Compound	Symmetry	System	Functional	Near-Fermi-level density of states (DOS, window half-width ≈ 0.4 eV) [states/eV per atom]
In5CuNi6	P-6m2, No. 187	point defect Pd_Ni, substituted fraction x = 1/18	HSE06 hybrid DFT	0.313
IrGe4	P3121, No. 152	point defect Bi_Ge (site 2 of 3), substituted fraction x = 1/24	TM	0.215